Computed values

[transition-state theory on optB88-vdW//r²SCAN+rVV10] Cu (111), bare, reaction Ru(EtCp)2 → Ru(EtCp)* + EtCp* (Ru(EtCp)2 = bis(ethylcyclopentadienyl)ruthenium) at a full inhibitor layer of butyltrihydroxysilane (bound by Si(nBu)(OH)3 → SiC4H11O3* + ½ H2; 5.4 per nm²), less one molecule per cell,, 1.48 nm² cell, gas at 10 Pa (remark: not checked against measurements; a surface atom is drawn up, over an unknown barrier; from a constrained structure, not a true saddle; the final products' energy is unknown; the inhibitors move aside, over an unknown barrier; the reference layer relaxed to a lower form; with estimated vibrations): log10 of the site-normalised net rate (s⁻¹) at 150 °C, parallel reactions not considered = -34.2, log10 of the site-normalised net rate (s⁻¹) at 250 °C, parallel reactions not considered = -27.7, log10 of the site-normalised net rate (s⁻¹) at 350 °C, parallel reactions not considered = -23.3
[transition-state theory on r²SCAN+rVV10] bare W(110), reaction [C8H18O3P]H* + Hf(NMe2)4 → [C8H18O3P]Hf(NMe2)3* + HNMe2 (Hf(NMe2)4 = tetrakis(dimethylamido)hafnium) at a full inhibitor layer of octylphosphonic acid (bound by OctPO3H2 → PC8H18O3* + ½ H2; 5.4 per nm²), 1.48 nm² cell, gas at 10 Pa (remark: not checked against measurements; from a constrained structure, not a true saddle; the final products' energy is unknown; with estimated vibrations): log10 of the site-normalised net rate (s⁻¹) at 150 °C, parallel reactions not considered = -101.8, log10 of the site-normalised net rate (s⁻¹) at 250 °C, parallel reactions not considered = -83.7, log10 of the site-normalised net rate (s⁻¹) at 350 °C, parallel reactions not considered = -71.3
[transition-state theory on r²SCAN+rVV10] amorphous HfO₂ with 6.7 OH/nm², reaction O-H* + Hf(NMe2)4 → O-Hf(NMe2)3* + HNMe2 (Hf(NMe2)4 = tetrakis(dimethylamido)hafnium) at a full inhibitor layer of benzoic acid (bound by PhCOOH + OH* → C7H5O2* + H2O; 5.0 per nm²), less one molecule per cell,, 1.19 nm² cell, gas at 10 Pa (remark: not checked against measurements; a higher saddle may lie on the way; a surface atom is drawn up, over an unknown barrier; an unconfirmed saddle; includes a rearrangement of the surface; one patch of a glass that a learned potential made; other bonds change too; the inhibitors move aside, over an unknown barrier; with estimated vibrations): log10 of the site-normalised net rate (s⁻¹) at 150 °C, parallel reactions not considered = -28.3, log10 of the site-normalised net rate (s⁻¹) at 250 °C, parallel reactions not considered = -23.9, log10 of the site-normalised net rate (s⁻¹) at 350 °C, parallel reactions not considered = -20.9
[transition-state theory on r²SCAN+rVV10] amorphous SiO₂ with a methylated surface, used as a model of SiOCH, having 2.8 Si-CH₃ and 1.4 OH per square nanometer, reaction Ru(PhEt)(Et-chd) → Ru(PhEt)* + Et-chd (Ru(PhEt)(Et-chd) = (1-ethyl-1,4-cyclohexadiene)(ethylbenzene)ruthenium) at a full inhibitor layer of bis(dimethylamino)dimethylsilane (bound by SiMe2(NMe2)2 + H* → SiC4H12N* + C2H7N; 0.7 per nm²), 1.45 nm² cell, gas at 10 Pa (remark: not checked against measurements; a spectator ligand has slipped on or left its metal; no saddle was found; one patch of a glass that a learned potential made; the products lie above the transition state; the slab may have a lower form; with estimated vibrations): log10 of the site-normalised net rate (s⁻¹) at 150 °C, parallel reactions not considered = -35.1, log10 of the site-normalised net rate (s⁻¹) at 250 °C, parallel reactions not considered = -27.6, log10 of the site-normalised net rate (s⁻¹) at 350 °C, parallel reactions not considered = -22.5